At the r2SCAN+rVV10 level, sulphur dioxide (I41/amd, #141) shows an energy difference ΔE with respect to the Aea2 phase of 1177 meV atom⁻¹.